Computed values

crystal  functional  O2 dissociation barrier [eV]  O2 adsorption energy (dissociative) [eV]  φ of the starting surface before O2 is added [eV]
O2 on Co(0001), with oxygen at 3/4 ML  the mean of r²SCAN and BEEF-vdW  1.27  -1.54  6.89
O2 on a Pt(111)-supported Rh monolayer precovered with 3/4 ML of oxygen  r²SCAN (free layers: 2, k points: 12, layers: 4)  0.28  -3.38  6.54